Computed values

A Ga atom (bonded to 4 O; to 5 O without the defect; 3.68 Å from the defect) at an O vacancy (charge 0; the missing O was bonded to 1 In, 1 Ga and 1 Zn; nearest metals Zn at 1.6 Å, Ga at 1.6 Å, In at 2.2 Å, Ga at 3.2 Å and Ga at 3.7 Å) in amorphous phase of In-Ga-Zn-O with 3:2:1 cation stoichiometry was studied in r²SCAN (remark: not checked against measurements; a learned potential made the glass; with the core hole its sign may differ), where its initial-state Ga 1s binding energy relative to the average for gallium in the defect-free film equals 0.02 eV and its initial-state Ga 1s core-level binding energy shift relative to the same atom in the defect-free structure equals -0.05 eV. Within PBEsol on HSE06 geometries, a Li–Li defect pair (LiZn–LiZn) in ZnO (charge -1, spin 1/2, about C1 symmetry, nucleus: O with 2 Zn at 1.98 to 1.99 Å and 1 Li at 2.04 Å, with the most spin) is found to have a ¹⁷O A$_{iso}$ of -16.1 MHz, an electron–nuclear dipolar coupling constant T for ¹⁷O (A∥ = A$_{iso}$ + 2T) of -61.8 MHz, a C$_Q$(¹⁷O) of -5.12 MHz and a spin density integrated over the atom's Voronoi cell of 0.435 electrons. Within r²SCAN, vanadium (V, which isn't a vacancy) on Al's site in alpha-Al2O3 (R-3c) (in its lowest form at each charge) (remark: not checked against measurements) is found to have a transition level ε(+1/0) measured from the VBM of 2.24 eV, a dε(+1/0)/dP, referenced to the VBM of 7 meV/GPa and a pressure coefficient of the (+1/0) transition level relative to the conduction band, as depth below the CBM of 43 meV/GPa. Within optB88-vdW//rev-vdW-DF2, the reaction TaI5* → TaI4* + I* on Si-terminated TaSi2(10-12) precovered with 3.9 N(CH3)2 per nm² (1.53 nm² cell) (remark: the same calculation in rev-vdW-DF2 missed its lab check on clean surfaces' barriers; the surface itself rearranges; the clean surface was searched harder than the layer; it binds differently on the clean surface; the clean surface's value is doubtful) is found to have a difference in gas-referenced transition-state energy between the covered and clean surfaces (covered − clean) of 1.88 eV. Within RPBE on r²SCAN geometries, Pt migration by the vacancy mechanism in OsAl (Pm-3m) (on Os's site, paired with a vacancy of Os) (remark: not checked against measurements; an upper bound; activation energies built on it missed their lab check) is found to have a migration energy for three-dimensional diffusion of 2.92 eV and a highest saddle-point energy for solute jumps, relative to the most stable solute–vacancy pair of 2.46 eV. Si–C bond cleavage by HF in the low-k organosilicate cluster model Si(CH$_3$)(OH)$_2$-CH$_3$ in aqueous solution (dissociative reaction path, 1 M etchant, 3 added explicit waters) was studied in ωB97M-V/C-PCM//B3LYP-D4 (remark: this method missed its lab check), where its overall free-energy barrier ΔG‡ (25 °C, largest climb from the reactants or any earlier minimum) equals 168.7 kJ mol⁻¹ and its log10(k$_{Eyring}$/s⁻¹) per bond at 25 °C with 1 mol/L etchant equals -16.8. Within PBEsol on HSE06 geometries, an O vacancy with added F (charge +1; 1.8 Å into the amorphous HfO2 from the interface; nearest its centre are F at 0.0 Å, Hf at 2.2 Å and Hf at 2.2 Å) in a stack of amorphous HfO2 on amorphous InGaZn4O7 (remark: atoms' shifts narrowly missed their lab check; one small model of the interface) is found to have a defect-induced O 1s core-level binding energy shift (initial-state approximation, single atom at 2.6 Å from the defect centre, higher-valued of 2 groups there) of 0.26 eV, an initial-state Ga 2p binding energy shift due to the defect, for a single atom 2.7 Å from the defect centre of 0.20 eV, an initial-state O 1s binding energy shift due to the defect, for a single atom 2.7 Å from the defect centre of 0.12 eV, an initial-state O 1s binding energy shift due to the defect, for a single atom 2.9 Å from the defect centre of 0.02 eV, an initial-state O 1s binding energy shift due to the defect, for a single atom 3.1 Å from the defect centre of 0.13 eV and an initial-state Zn 2p binding energy shift due to the defect, for a single atom 3.1 Å from the defect centre of 0.21 eV. An In atom (bonded to 5 O at 2.09 to 2.24 Å) in amorphous In-Zn oxide (In:Zn = 2:1) (defect-free, quenched sample 5) was studied in LAK on r²SCAN geometries (remark: such values missed their lab check, which had only other elements; a learned potential made the glass), where its ¹¹⁵In quadrupole coupling C_Q (eQV_zz/h) equals 185 MHz. An O atom (bonded to 3 In; 3.59 Å from the defect) at an O vacancy holding one H (charge +1; as H on metal; the missing O was bonded to 4 In; nearest metals In at 2.2 Å, In at 2.3 Å, In at 2.3 Å, In at 2.6 Å and In at 3.9 Å) in amorphous-phase In$_2$O$_3$ was studied in r²SCAN (remark: not checked against measurements; a learned potential made the glass; without the cell's charged background, about 0.2 eV higher per unit of positive charge; with the core hole its sign may differ), where its initial-state O 1s binding energy relative to the average for oxygen in the defect-free film equals -0.05 eV and its initial-state O 1s core-level binding energy shift relative to the same atom in the defect-free structure equals 0.04 eV. Within PBEsol on r²SCAN geometries, vacancy-assisted Cd migration in W (Pm$\bar{3}$n) (W-site substitutional–vacancy pair, vacancy also on the W site) (remark: the same calculation in r2SCAN missed its lab check on differences between solutes) is found to have a diffusion activation energy at the equilibrium vacancy concentration of 6.32 eV and a diffusion activation energy at constant vacancy concentration of 2.57 eV. Within PBEsol ΔSCF on r²SCAN geometries, an added Y atom (bonded to 7 O at 2.14 to 2.48 Å; 2.9 Å into the monoclinic ZrO2(010) from the electrode's outer plane) at Y on Zr's site (2.9 Å into the monoclinic ZrO2(010) from the electrode's outer plane) in a stack of monoclinic ZrO$_2$(010) sandwiched between TiN(001) electrodes with an excess of 5.5 O atoms/nm² (remark: atoms' shifts narrowly missed their lab check; one small model of the interface; the oxide's binding energies are probably too high) is found to have a shift in Y 3d core-electron binding energy (CEBE) on going from YF$_3$ gas (vacuum-level zero) to the solid (Fermi-level zero) of -8.81 eV. Within r²SCAN + harmonic transition-state theory, an O vacancy defect near the interface of an amorphous SiO$_2$ film with a β-Ga$_2$O$_3$($\bar{2}$01) substrate (0.9 Å into the β-Ga2O3 from interface 2, total charge +1, reaction: H in the O vacancy → the vacancy + H on a nearby anion) (remark: one path at one site in one model; the products have a lower arrangement; only H's modes are counted; no tunnelling; not checked against measurements) is found to have a hydrogen-to-deuterium isotope effect on the backward reaction rate at 125 °C of 4.8 and a hydrogen-to-deuterium isotope effect on the backward reaction rate at 400 °C of 2.6. Within r²SCAN+rVV10, the band of the Si-O stretch of OH bonded to Al and Si (one mode per cell) at the reacting site after the step O-SiMe3* + AlMe3 → O-AlMe2* + SiMe4 (earlier: SiMe3(NMe2) binds at O-H and loses NMe2 as HNMe2) on α-cristobalite SiO2(101) with 4.9 single silanols per nm² (1.6 nm² cell) (remark: such values missed their lab check in r2SCAN+rVV10; the product may have lower forms; less sure, as it couples to atoms that were held) is found to have a harmonic vibrational frequency of 829 1/cm and a harmonic frequency with H replaced by D of 806 1/cm. the exit-channel complex of the gas-phase WOF$_4$ + AlI$_3$ → WOF$_3$I + AlFI$_2$ ligand exchange (spin multiplicity 1) was studied in ωB97X-V, where its scissile W–F bond distance equals 2.24 Å, its Mayer bond order of the W–F bond broken in the reaction equals 0.27, its scissile Al–I bond distance equals 5.10 Å, its Mayer bond order of the Al–I bond broken in the reaction equals 0.00, its distance between the W and I atoms that become bonded in the reaction equals 2.59 Å and its W–I Mayer BO (bond made in the reaction) equals 1.26. Within r²SCAN, the Al self-interstitial ($\mathrm{Al_{i}}$) in AlN (N↑ − N↓ equivalent to 1 μB at q = +2 and 0 μB at q = +1) (remark: one charge is never the lowest (negative U)) is found to have a total mass-weighted distortion ΔQ (+2/+1) of 3.72 amu^½ Å and a largest atomic displacement between the +2 and +1 charge states of 0.47 Å. gaseous (CF3CO)2O (name: trifluoroacetic anhydride) was studied in G0W0@ωB97X-D3(BJ)//ωB97X-D3(BJ), where its binding energy of occupied level 7 counted down from the HOMO, degenerate levels counted once equals 16.2 eV, its binding energy of occupied level 8 counted down from the HOMO, degenerate levels counted once equals 16.8 eV, its binding energy of occupied level 9 counted down from the HOMO, degenerate levels counted once equals 16.9 eV, its binding energy of occupied level 10 counted down from the HOMO, degenerate levels counted once equals 17.7 eV, its binding energy of occupied level 11 counted down from the HOMO, degenerate levels counted once equals 17.8 eV and its binding energy of occupied level 12 counted down from the HOMO, degenerate levels counted once equals 18.0 eV. an unsupported (100) nanosheet comprising 6 cationic layers of orthorhombic Pbcn-Hf$_{0.5}$Zr$_{0.5}$O$_2$ (indexed using lattice parameters 4.9, 5.7 and 5.2 Å, Hf planes alternating with Zr planes, 1 O-to-NH exchange(s) per 30 Å² on each of the two surfaces) was studied in r²SCAN on r²SCAN+rVV10 geometries (remark: not checked against measurements; the bare film is only metastable; it may have no barrier to the lower form; only metastable), where its formation energy per NH replacing one O of the pristine slab, using NH$_3$ and producing H$_2$O (negative if favorable) equals 1.167 eV. Within r²SCAN, layered hexagonal (held flat) Al0.75Sc0.25N with Ca on 4.17% of the cation sites and Hf on 4.17% of the cation sites (stress-free, one quasi-random Al32Sc12Hf2Ca2N48 cell) (remark: not checked against measurements) is found to have a lattice parameter a of 3.448 Å and a lattice constant c of 4.313 Å. Within HSE, an In dangling bond (backed by two As and two O) with added Cl near the interface of Al2O3 on In-terminated InAs(001) (1.0 Å beneath interface 1 in InAs, upper cation-terminated (001) InAs–Al$_2$O$_3$ interface) (remark: one site in one model; the passivant also bonds to other atoms) is found to have a total spin magnetization in charge state 0 of 0.00 μB, a nearest-neighbor distance of the Cl atom, to In, charge state 0 of 2.561 Å and an IAO charge on the chlorine atom (q = 0) of -0.27 e. A Ga atom (bonded to 4 O; 3.45 Å from the defect) at an O vacancy (charge 0; the missing O was bonded to 1 In and 2 Zn; nearest metals Zn at 1.7 Å, Zn at 1.8 Å, In at 1.8 Å, In at 3.2 Å and Ga at 3.5 Å) in amorphous phase of In-Ga-Zn-O with 3:1:2 cation stoichiometry was studied in r²SCAN (remark: not checked against measurements; a learned potential made the glass; with the core hole its sign may differ), where its initial-state Ga 1s binding energy relative to the average for gallium in the defect-free film equals 0.24 eV and its initial-state Ga 1s core-level binding energy shift relative to the same atom in the defect-free structure equals -0.04 eV. the reaction Sc(acac)3* → Sc(CH3C(O)CHC(CH2)O)(acac)2* + H* on Al/Sc-terminated Al3Sc(111) precovered with 3.4 C2H5 per nm² (2.03 nm² cell, acac: acetylacetonate) was studied in harmonic transition-state theory on optB88-vdW//rev-vdW-DF2 (remark: the same calculation in rev-vdW-DF2 missed its lab check on clean surfaces' barriers; any barrier to entering the layer is left out; may be too fast, as any rise to the separated fragments isn't counted), where its log10(reaction probability per collision from the gas) at 300 °C, site blocking by the layer ignored equals -1.0. In-substituted GaN (P63mc, Ga-site dopant fraction 6.25%, dopant concentration 2.7×10²¹ cm⁻³) (without spin-orbit coupling, periodic arrangement of neutral dopant atoms, undoped bulk r2SCAN cell dimensions) was studied in r²SCAN (remark: not checked against measurements), where its folding-corrected conduction band slope dE/dk relative to the undoped band's, at the energy one electron per dopant would fill up to equals 0.98, its retained spectral weight (unfolded conduction band, at the level for 1 electron/dopant) equals 96 %, its In contribution to the conduction band at the energy reached by filling it with one electron per dopant equals 6.1 % and its contribution of the replaced host atom to the conduction band before doping, at the Fermi level for one electron per dopant equals 2.2 %. one Al adatom at the A step of Au(111), the step with a square microfacet was studied in transition-state theory on r²SCAN+rVV10 (remark: this method missed its lab check on barriers; the adatom is metastable, as it's lower once it enters or rearranges the surface), where its jump rate per path over the step edge to the lower terrace at 25 °C equals 2e+10 s⁻¹ and its jump rate per path over the step edge to the lower terrace at 100 °C equals 5.6e+10 s⁻¹. A vacancy–Be defect pair (VN–BeGa) in GaN (charge 0, C3v symmetry, local vibrational mode: the 2nd highest of 3, 2-fold degenerate, in a phonon gap) was studied in PBEsol at r²SCAN's lattice (remark: its lab check passed, but had no case like this), where its harmonic frequency equals 441 1/cm.